* TaLi$_6$NaO$_6$ (space group R-3m, rhombohedral): DFT-r2SCAN DOS effective mass m$_d$* of the conduction band 0.78 m_e, effective conduction band density of states (300 K) 1.7e+19 per cm³, energy difference between the first and second conduction bands 0.72 eV, valence-band hole effective mass 2.0 m_e, m*$_{DOS}$,h 2.2 m_e, effective density of states in the valence band at 300 K 8e+19 per cm³
* Ca5MnP4 (space group Cm): DFT-r2SCAN DOS effective mass m$_d$* of the conduction band 0.69 m_e, effective conduction band density of states (300 K) 1.4e+19 per cm³, splitting between the lowest CB and the next like-spin CB 0.26 eV, valence-band hole effective mass 2.9 m_e, m*$_{DOS}$,h 4.4 m_e, effective density of states in the valence band at 300 K 2.3e+20 per cm³
* Mn$_2$Cs$_3$Br$_2$Cl$_5$ (space group I4/mmm, tetragonal): r²SCAN+U+rVV10 DOS effective mass m$_d$* of the conduction band 0.79 m_e, effective conduction band density of states (300 K) 1.8e+19 per cm³, splitting between the lowest CB and the next like-spin CB 0.00 eV, valence-band hole effective mass 4.7 m_e, m*$_{DOS}$,h 6.3 m_e, effective density of states in the valence band at 300 K 4e+20 per cm³
* PbSrRb$_2$Cl$_6$ (space group P2$_1$/c, monoclinic): r²SCAN+rVV10 DOS effective mass m$_d$* of the conduction band 1.6 m_e, effective conduction band density of states (300 K) 4.9e+19 per cm³, energy difference between the first and second conduction bands 0.00 eV, valence-band hole effective mass 2.4 m_e, m*$_{DOS}$,h 3.3 m_e, effective density of states in the valence band at 300 K 1.5e+20 per cm³
* CeLaO$_2$Te (space group I4mm, tetragonal): DFT-r2SCAN DOS effective mass m$_d$* of the conduction band 1.2 m_e, effective conduction band density of states (300 K) 3.2e+19 per cm³, splitting between the lowest CB and the next like-spin CB 0.20 eV, energy offset to the CBM of the other spin channel 0.51 eV, valence-band hole effective mass 33 m_e, m*$_{DOS}$,h 16 m_e
* Ti$_3$ZrCa$_4$Ge$_4$O$_{20}$ (space group P-1, triclinic): DFT-r2SCAN DOS effective mass m$_d$* of the conduction band 1.7 m_e, effective conduction band density of states (300 K) 5.8e+19 per cm³, energy difference between the first and second conduction bands 0.18 eV, valence-band hole effective mass 3.6 m_e, m*$_{DOS}$,h 5.0 m_e, effective density of states in the valence band at 300 K 2.8e+20 per cm³
* BaSrTa2O7 (space group Immm): DFT-r2SCAN DOS effective mass m$_d$* of the conduction band 1.2 m_e, effective conduction band density of states (300 K) 3.5e+19 per cm³, energy difference between the first and second conduction bands 0.10 eV, valence-band hole effective mass 2.5 m_e, m*$_{DOS}$,h 5.5 m_e, effective density of states in the valence band at 300 K 3.2e+20 per cm³
* C$_{20}$H$_{34}$N$_4$O$_{18}$U$_2$ (space group P-1, triclinic): r²SCAN+rVV10 DOS effective mass m$_d$* of the conduction band 24 m_e, effective conduction band density of states (300 K) 2.9e+21 per cm³, energy difference between the first and second conduction bands 0.04 eV, m*$_{DOS}$,h 13 m_e, effective density of states in the valence band at 300 K 1.2e+21 per cm³, ΔE(VB1–VB2) 0.07 eV